Co2ZnIn (space group Pmmm)
functional: r²SCAN
Co 3d orbital occupancy per atom: 7.9
mean energy of the filled cobalt 3d states measured from the Fermi level: -2.39 eV
Zn 3d orbital occupancy per atom: 10
mean energy of the filled zinc 3d states measured from the Fermi level: -7.55 eV
In 5s orbital occupancy per atom: 1.2
mean energy of the filled indium 5s states measured from the Fermi level: -6.92 eV

SrYCuTe3 (space group P21/m)
functional: r2SCAN+rVV10
Y 4d orbital occupancy per atom: 1.9
Cu 3d orbital occupancy per atom: 9.9
Cu 3d-band center vs. VBM (occupied states): -2.24 eV
Te 5s orbital occupancy per atom: 1.8
Te 5s-band center vs. VBM (occupied states): -11.17 eV
Te 5p orbital occupancy per atom: 4.9

C24H24N2O12 (space group P-1)
functional: r2SCAN+rVV10
N 2p orbital occupancy per atom: 3.0
N 2p-band center vs. VBM (occupied states): -6.85 eV

EuV2O2F8 (space group P-1)
functional: r2SCAN+rVV10
Eu 5d orbital occupancy per atom: 0.7
mean energy of the filled europium 5d states measured from the Fermi level: -6.41 eV
Eu 4f orbital occupancy per atom: 6.5
mean energy of the filled europium 4f states measured from the Fermi level: -0.77 eV
V 3d orbital occupancy per atom: 2.8
mean energy of the filled vanadium 3d states measured from the Fermi level: -5.71 eV

Ca2MoO4 (space group Pbca)
functional: r2SCAN+U
Mo 4d orbital occupancy per atom: 3.8
Mo 4d-band center vs. VBM (occupied states): -3.91 eV
O 2p orbital occupancy per atom: 5.2
O 2p-band center vs. VBM (occupied states): -3.47 eV

MgFePt2 (space group P4/mmm)
functional: r²SCAN
Fe 3d orbital occupancy per atom: 6.4
mean energy of the filled iron 3d states measured from the Fermi level: -4.08 eV
Pt 5d orbital occupancy per atom: 9.2
mean energy of the filled platinum 5d states measured from the Fermi level: -3.81 eV

Ba2InSn6 (space group P-3m1)
functional: r²SCAN
Sn 5s orbital occupancy per atom: 1.6
mean energy of the filled tin 5s states measured from the Fermi level: -7.17 eV
Sn 5p orbital occupancy per atom: 2.8
mean energy of the filled tin 5p states measured from the Fermi level: -2.85 eV

Hf2ZrSn (space group Cmcm)
functional: r²SCAN
Hf 5d orbital occupancy per atom: 3.1
mean energy of the filled hafnium 5d states measured from the Fermi level: -1.63 eV
Zr 4d orbital occupancy per atom: 3.0
mean energy of the filled zirconium 4d states measured from the Fermi level: -1.53 eV
Sn 5s orbital occupancy per atom: 1.3
mean energy of the filled tin 5s states measured from the Fermi level: -7.86 eV

TaPd9Sb2 (space group P4/mmm)
functional: r²SCAN
Sb 5p orbital occupancy per atom: 3.2
mean energy of the filled antimony 5p states measured from the Fermi level: -4.59 eV

Sc4ON3 (space group Pm-3m)
functional: r²SCAN
Sc 3d orbital occupancy per atom: 1.5
mean energy of the filled scandium 3d states measured from the Fermi level: -4.15 eV
O 2p orbital occupancy per atom: 5.0
mean energy of the filled oxygen 2p states measured from the Fermi level: -6.81 eV
N 2p orbital occupancy per atom: 4.3
mean energy of the filled nitrogen 2p states measured from the Fermi level: -4.16 eV

C14H14BrFO (space group P1)
functional: r2SCAN+rVV10
Br 4p orbital occupancy per atom: 5.0
Br 4p-band center vs. VBM (occupied states): -2.57 eV
F 2p orbital occupancy per atom: 5.2
F 2p-band center vs. VBM (occupied states): -5.98 eV

Sr5GeBi2 (space group Pnma)
functional: r2SCAN+rVV10
Bi 6p orbital occupancy per atom: 4.9
Bi 6p-band center vs. VBM (occupied states): -1.35 eV

Sr2Au3In4Sn (space group P-4m2)
functional: r²SCAN
Au 5d orbital occupancy per atom: 9.7
mean energy of the filled gold 5d states measured from the Fermi level: -4.79 eV
In 5s orbital occupancy per atom: 1.3
mean energy of the filled indium 5s states measured from the Fermi level: -5.62 eV
In 5p orbital occupancy per atom: 2.4
mean energy of the filled indium 5p states measured from the Fermi level: -2.85 eV

LaMgAuGe2 (space group I-4m2)
functional: r²SCAN
La 5d orbital occupancy per atom: 2.2
mean energy of the filled lanthanum 5d states measured from the Fermi level: -2.86 eV
La 4f orbital occupancy per atom: 0.2
mean energy of the filled lanthanum 4f states measured from the Fermi level: -1.75 eV
Au 5d orbital occupancy per atom: 9.6
mean energy of the filled gold 5d states measured from the Fermi level: -5.48 eV

Al2Ge2O7 (space group C2/m)
functional: r²SCAN
Al 3p orbital occupancy per atom: 0.7
Al 3p-band center vs. VBM (occupied states): -3.57 eV
Ge 4s orbital occupancy per atom: 0.5
Ge 4s-band center vs. VBM (occupied states): -7.53 eV
Ge 4p orbital occupancy per atom: 1.0
Ge 4p-band center vs. VBM (occupied states): -4.35 eV

InGaThBr6 (space group P-31c)
functional: r2SCAN+rVV10
In 5s orbital occupancy per atom: 1.9
In 5s-band center vs. VBM (occupied states): -2.44 eV
In 5p orbital occupancy per atom: 0.8
Ga 4s orbital occupancy per atom: 2.0
Ga 4s-band center vs. VBM (occupied states): -3.08 eV
Ga 4p orbital occupancy per atom: 0.9

K2OsO2(OH)4 (space group I4/mmm)
functional: r²SCAN
K 3p orbital occupancy per atom: 6.0
K 3p-band center vs. VBM (occupied states): -12.82 eV
Os 5d orbital occupancy per atom: 5.1
Os 5d-band center vs. VBM (occupied states): -5.73 eV
O 2p orbital occupancy per atom: 5.0
O 2p-band center vs. VBM (occupied states): -4.07 eV

PtCrTe4 (space group P2/m)
functional: r2SCAN+rVV10
Pt 5d orbital occupancy per atom: 8.9
mean energy of the filled platinum 5d states measured from the Fermi level: -3.89 eV
Cr 3d orbital occupancy per atom: 4.9
mean energy of the filled chromium 3d states measured from the Fermi level: -1.97 eV
Te 5s orbital occupancy per atom: 1.9
mean energy of the filled tellurium 5s states measured from the Fermi level: -11.34 eV

Nd3CuSnS7 (space group P6_3)
functional: r²SCAN
Nd 5d orbital occupancy per atom: 1.8
Cu 3d orbital occupancy per atom: 9.7
Cu 3d-band center vs. VBM (occupied states): -1.61 eV
Sn 5s orbital occupancy per atom: 1.2
Sn 5s-band center vs. VBM (occupied states): -8.67 eV
Sn 5p orbital occupancy per atom: 1.9

Fr2Rb2CuO2 (space group C2/m)
functional: r2SCAN+rVV10
Rb 4p orbital occupancy per atom: 5.9
mean energy of the filled rubidium 4p states measured from the Fermi level: -12.58 eV
Cu 3d orbital occupancy per atom: 9.5
mean energy of the filled copper 3d states measured from the Fermi level: -2.72 eV
O 2p orbital occupancy per atom: 5.3
mean energy of the filled oxygen 2p states measured from the Fermi level: -3.15 eV

EuCo2As2 (space group I4/mmm)
functional: r²SCAN
Eu 5d orbital occupancy per atom: 1.9
Eu 4f orbital occupancy per atom: 6.8
mean energy of the filled europium 4f states measured from the Fermi level: -0.39 eV
Co 3d orbital occupancy per atom: 8.0
mean energy of the filled cobalt 3d states measured from the Fermi level: -1.92 eV
As 4s orbital occupancy per atom: 1.5

K5CuPoO2 (space group P4/mmm)
functional: r2SCAN+rVV10
K 3p orbital occupancy per atom: 6.0
K 3p-band center vs. VBM (occupied states): -14.18 eV
Cu 3d orbital occupancy per atom: 9.5
Cu 3d-band center vs. VBM (occupied states): -1.91 eV
Po 6p orbital occupancy per atom: 5.3
Po 6p-band center vs. VBM (occupied states): -1.37 eV

LaIrIn2Bi (space group P4/mmm)
functional: r2SCAN+rVV10
In 5s orbital occupancy per atom: 1.3
mean energy of the filled indium 5s states measured from the Fermi level: -5.24 eV
In 5p orbital occupancy per atom: 1.7
Bi 6s orbital occupancy per atom: 1.8
mean energy of the filled bismuth 6s states measured from the Fermi level: -10.23 eV
Bi 6p orbital occupancy per atom: 3.5

Sc3NiIr (space group Pmmn)
functional: r²SCAN
Sc 3d orbital occupancy per atom: 1.8
mean energy of the filled scandium 3d states measured from the Fermi level: -1.99 eV
Ni 3d orbital occupancy per atom: 8.8
mean energy of the filled nickel 3d states measured from the Fermi level: -2.11 eV
Ir 5d orbital occupancy per atom: 8.1
mean energy of the filled iridium 5d states measured from the Fermi level: -3.07 eV

K3LiPd2O6 (space group C2/m)
functional: r²SCAN
K 3p orbital occupancy per atom: 5.9
K 3p-band center vs. VBM (occupied states): -12.97 eV
Pd 4d orbital occupancy per atom: 7.9
Pd 4d-band center vs. VBM (occupied states): -3.47 eV
O 2p orbital occupancy per atom: 5.0
O 2p-band center vs. VBM (occupied states): -2.40 eV

Ac6CdSi2S14 (space group P3)
functional: r2SCAN+rVV10
S 3p orbital occupancy per atom: 4.7
S 3p-band center vs. VBM (occupied states): -1.90 eV

Hf6CuIn2 (space group P-62m)
functional: r²SCAN
In 5p orbital occupancy per atom: 2.5
mean energy of the filled indium 5p states measured from the Fermi level: -2.43 eV

Rb2CdAsH (space group P21/m)
functional: r2SCAN+rVV10
As 4p orbital occupancy per atom: 4.7
As 4p-band center vs. VBM (occupied states): -0.80 eV
H 1s orbital occupancy per atom: 1.6
H 1s-band center vs. VBM (occupied states): -3.25 eV

SrZn6Ga4 (space group P-6m2)
functional: r²SCAN
Zn 3d orbital occupancy per atom: 10
mean energy of the filled zinc 3d states measured from the Fermi level: -7.82 eV
Ga 4s orbital occupancy per atom: 1.5
mean energy of the filled gallium 4s states measured from the Fermi level: -6.67 eV
Ga 4p orbital occupancy per atom: 3.2
mean energy of the filled gallium 4p states measured from the Fermi level: -3.38 eV

CsLiMnI4 (space group P2_1/m)
functional: r2SCAN+U+rVV10
Cs 5p orbital occupancy per atom: 6.0
Cs 5p-band center vs. VBM (occupied states): -7.76 eV
Mn 3d orbital occupancy per atom: 5.3
Mn 3d-band center vs. VBM (occupied states): -3.78 eV
I 5p orbital occupancy per atom: 5.6
I 5p-band center vs. VBM (occupied states): -1.57 eV

La2NiSb (space group Pnma)
functional: r2SCAN+rVV10
La 5d orbital occupancy per atom: 2.2
mean energy of the filled lanthanum 5d states measured from the Fermi level: -2.07 eV
La 4f orbital occupancy per atom: 0.2
mean energy of the filled lanthanum 4f states measured from the Fermi level: -1.63 eV
Ni 3d orbital occupancy per atom: 8.8
mean energy of the filled nickel 3d states measured from the Fermi level: -1.84 eV

CsBaInCl6 (space group P-31c)
functional: r2SCAN+rVV10
Cs 5p orbital occupancy per atom: 6.0
Cs 5p-band center vs. VBM (occupied states): -5.58 eV
Ba 5p orbital occupancy per atom: 6.0
Ba 5p-band center vs. VBM (occupied states): -10.32 eV
In 5s orbital occupancy per atom: 0.8
In 5s-band center vs. VBM (occupied states): -5.57 eV